Calculated properties

[LDA] Fe5Pt4Ni in Pmmm: Poisson's ratio (Hill average) = 0.302, longitudinal speed of sound in a polycrystal = 5.221 km/s, transverse speed of sound in a polycrystal = 2.780 km/s, elastic Debye temperature = 397.9 K
[AM05] ReMn2Ga in Fm-3m: Poisson's ratio (Hill average) = 0.320, longitudinal speed of sound in a polycrystal = 5.938 km/s, transverse speed of sound in a polycrystal = 3.058 km/s, elastic Debye temperature = 445.1 K
[BEEF-vdW] Ca3ZnO in Pm-3m: Poisson's ratio (Hill average) = 0.217, longitudinal speed of sound in a polycrystal = 5.387 km/s, transverse speed of sound in a polycrystal = 3.239 km/s, elastic Debye temperature = 374.4 K
[HSE06] La2AgHg in Fm-3m: Poisson's ratio (Hill average) = 0.328, longitudinal speed of sound in a polycrystal = 3.106 km/s, transverse speed of sound in a polycrystal = 1.572 km/s, elastic Debye temperature = 170.4 K
[PBEsol] CuNi3S4 in P-43m: Poisson's ratio (Hill average) = 0.324, longitudinal speed of sound in a polycrystal = 4.120 km/s, transverse speed of sound in a polycrystal = 2.104 km/s, elastic Debye temperature = 281.3 K
[PBEsol] LaCu5 in F-43m: Poisson's ratio (Hill average) = 0.371, longitudinal speed of sound in a polycrystal = 4.285 km/s, transverse speed of sound in a polycrystal = 1.941 km/s, elastic Debye temperature = 265.4 K; vs expt.: LaCu5 (Haucke compound, P6/mmm): Debye temperature 258.9 K (polycrystal, calorimetric, low-temperature calorimetry)
[BEEF-vdW] A15 V3Au in Pm-3n: Poisson's ratio (Hill average) = 0.344, longitudinal speed of sound in a polycrystal = 5.214 km/s, transverse speed of sound in a polycrystal = 2.545 km/s, elastic Debye temperature = 348.9 K
[WC] cubic perovskite BaMoO3 in Pm-3m: Poisson's ratio (Hill average) = 0.281, longitudinal speed of sound in a polycrystal = 6.813 km/s, transverse speed of sound in a polycrystal = 3.760 km/s, elastic Debye temperature = 530.2 K
[HSE06] Fe2PtNiN in P4/mmm, at 10 GPa: Poisson's ratio (Hill average) = 0.299, longitudinal speed of sound in a polycrystal = 5.705 km/s, transverse speed of sound in a polycrystal = 3.056 km/s, elastic Debye temperature = 455.3 K
[PBEsol] Ba2ScBiO6 in Fm-3m: Poisson's ratio (Hill average) = 0.240, longitudinal speed of sound in a polycrystal = 5.913 km/s, transverse speed of sound in a polycrystal = 3.457 km/s, elastic Debye temperature = 467.3 K
[HSE06] ZrMnIrGe in F-43m: Poisson's ratio (Hill average) = 0.288, longitudinal speed of sound in a polycrystal = 5.547 km/s, transverse speed of sound in a polycrystal = 3.029 km/s, elastic Debye temperature = 409.6 K
[r2SCAN] HfFeRhAl in F-43m: Poisson's ratio (Hill average) = 0.249, longitudinal speed of sound in a polycrystal = 5.879 km/s, transverse speed of sound in a polycrystal = 3.400 km/s, elastic Debye temperature = 463.1 K
[PBEsol] BaInO3 in Pm-3m: Poisson's ratio (Hill average) = 0.295, longitudinal speed of sound in a polycrystal = 5.253 km/s, transverse speed of sound in a polycrystal = 2.832 km/s, elastic Debye temperature = 383.6 K
[PBEsol] NbSb in P213: Poisson's ratio (Hill average) = 0.271, longitudinal speed of sound in a polycrystal = 5.324 km/s, transverse speed of sound in a polycrystal = 2.985 km/s, elastic Debye temperature = 366.9 K
[r2SCAN] Co2InGe in Fm-3m (remark: doubtful): Poisson's ratio (Hill average) = 0.461
[PBEsol] Sr2ScNbO6 in Fm-3m: Poisson's ratio (Hill average) = 0.253, longitudinal speed of sound in a polycrystal = 7.521 km/s, transverse speed of sound in a polycrystal = 4.327 km/s, elastic Debye temperature = 607.0 K, hole mass (harmonic mean over directions) = 1.264 m_e